| Compound | Space group | Case | Functional | Remark | Result |
|---|---|---|---|---|---|
| monoclinic Ba₂GeO₂Te₂ | No. 11 | (010) surface plane, 6.4 Å thick layer | PBEsol | - | electron affinity 3.1 eV |
| trigonal Rh₂Ga₂Ge | No. 164 | neutral interstitial H atom (Hᵢ), 30-atom simulation cell, with respect to the elemental phases | r²SCAN | - | formation energy 0.4 eV |
| Y2CoMnO6 | P21/c | (010) surface, 11.1 Å film | PBEsol | - | work function 4.8 eV |
| tetragonal Hf₂AgCu | No. 99 | Zn substituting for Ag (Zn_Ag), 1 in every 8 substituted | PBEsol | - | density of states within about 0.4 eV of the Fermi level 0.506 states/eV per atom |
| delafossite CuAlO2 | R-3m | Pd substituting for Cu, 1 in 16 | r²SCAN | - | substitution energy 0.7 eV |
| Ca2Ir2In | P4/mbm | (100) surface, 6.9 Å film | HSE12s | doubtful: it includes the strain energy of another functional's geometry | surface energy 1.1 J/m² |
| triclinic Sr₆AlGa₃As₈ | No. 1 | - | r²SCAN | - | volume 27 Å³ per atom |
| orthorhombic HgZnS₂ | No. 26 | - | SevenNet-l3i5 (machine-learned potential) | - | formation energy -0.5 eV per atom |
| NpI3 | P63/m | (0001) surface, 9.1 Å film | PET-OMat-S (machine-learned potential) | not the ground state | surface energy 0.1 J/m² |
| Fr3TeSe | P3 | neutral Fr vacancy (site 2 of 2), 30-atom cell, from the pure elements | PBEsol | - | formation energy 2.3 eV |
| hexagonal Ti₃Ir₂NiGa₃ | No. 189 | - | PBEsol | - | elastic constant C33 270.8 GPa; elastic constant C44 101.5 GPa; Poisson's ratio (Hill average) 0.289; longitudinal speed of sound in a polycrystal 5.533 km/s; transverse speed of sound in a polycrystal 3.012 km/s; elastic Debye temperature 412.1 K |
| monoclinic IrPt₂Al₄ | No. 12 | - | r²SCAN | - | lattice constant a 7.316 Å; lattice constant b 4.224 Å; lattice constant c 7.283 Å; density 10.81 g/cm³; mean distance to the nearest neighbour 2.535 Å; mean distance from Ir to its 14 nearest neighbours 2.774 Å |
| HfIrCoIn | F-43m | - | TASK | - | magnetic moment 0.3 μB per atom |
| MnFe3Co3 | Fmm2 | Pt substituting for Fe (site 1 of 3), 8.33% Pt | PBEsol | - | lattice constant a 2.788 Å; lattice constant b 3.993 Å; lattice constant c 27.71 Å; mean distance from the doped site to its 8 nearest neighbours 2.496 Å; change in volume per atom 1.676 % |
| Cs4Rb4TeSe3 | I4mm | - | PBEsol | - | transverse speed of sound in a polycrystal 1.260 km/s; elastic Debye temperature 116.7 K |
| tetragonal Zr₄NiGa | No. 97 | Mn substituting for Ni (Mn_Ni), 1 in every 4 substituted | HSE06 | doubtful: it includes the strain energy of another functional's geometry | substitution energy 1.3 eV |
| tetragonal Ti₂V₂GeSi | No. 99 | Mo substituting for vanadium (Mo_V), 1 in every 8 substituted | HSE06 | - | density of states within about 0.4 eV of the Fermi level 0.399 states/eV per atom |
| monoclinic Rh₁₀SiGe₅ | No. 6 | - | HSE06 | - | calculated band gap 0.0 eV |
| β-BiTaO₄ | - | Gd substituting for Ta (Gd_Ta) (site 1 of 2), 1 in every 4 substituted | PBEsol | - | net spin moment of the cell 7 μB; largest spin moment on one atom 6.811 μB |
| monoclinic Ca₂PdAuAl₂Ge₂ | No. 6 | - | PBEsol | - | volume 21 Å³ per atom |
| monoclinic W₂S₃Te | No. 10 | freestanding sheet, 3-layer | TASK | - | electron effective mass 0.52 electron masses |
| tetragonal NiAg₂Zn₅ | No. 139 | - | MACE-MPA-0 (machine-learned potential) | doubtful: it relaxed to a cell whose proportions differ from the given one's by over 8% | elastic constant C44 48.73 GPa; Poisson's ratio (Hill average) 0.344; longitudinal speed of sound in a polycrystal 3.972 km/s; transverse speed of sound in a polycrystal 1.935 km/s; elastic Debye temperature 264.5 K |
| HfTiSi | P-62m | (10-10) surface, 12.0 Å film | HSE06 | - | work function 3.8 eV |
| tetragonal Cs₂SnCl₃Br | No. 107 | - | mBEEF | doubtful: it includes the strain energy of another functional's geometry | formation energy -1.8 eV per atom |
| tetragonal Au₂BrI | No. 101 | freestanding sheet, 2-layer | optB88-vdW | - | hole mass (harmonic mean over directions) 0.492 m_e |
| hexagonal CaPd₄Al₆ | No. 187 | neutral native Pd interstitial (Pdᵢ), calculated in a cell of 33 atoms | AM05 | - | density of states within about 0.4 eV of the Fermi level 0.332 states/eV per atom |
| monoclinic Fe₂Pd₅ | No. 15 | (001) surface plane, 10.5 Å thick layer | HISS | doubtful: the result may have an error that comes from the set-up or the analysis | largest spin moment on one atom 3.596 μB |
| Fe3Al2Si | P63/mmc | - | MACE-MPA-0 (machine-learned potential) | - | bulk modulus 170 GPa |
| orthorhombic Sn₂Te₃ | No. 62 | - | rev-vdW-DF2 | - | formation energy -0.2 eV per atom |
| trigonal Ag₅Cu | No. 164 | (101̄0) surface plane, 12.3 Å thick layer | r²SCAN | - | mean distance to the nearest neighbour 2.719 Å; distance between the film's outermost nuclei 12.03 Å; shortest distance between two atoms 2.479 Å |
| tetragonal Mn₂Hg₅ | No. 127 | (100) surface plane, 9.7 Å thick layer | HSEsol | - | density of states within about 0.2 eV of the Fermi level 0.355 states/eV per atom; spin polarisation near the Fermi level -7.56 %; largest spin moment on one atom 4.480 μB |
| CuZnBi | - | Se substituting for Bi in a sheet, 1 in 8 | HSE06 | doubtful: it includes the strain energy of another functional's geometry | substitution energy -0.6 eV |